First-principles data

| Crystal | Symmetry | Method | Compression modulus [GPa] |
|---|---|---|---|
| Sn(CO3)2 | P21/c | r²SCAN | 44 |